When Zn(Sn) in ScPt2Sn (space group No. 194) (1 of 8 replaced) is calculated with HISS, the DOS within ~0.4 eV of EF is 0.343 states/eV per atom.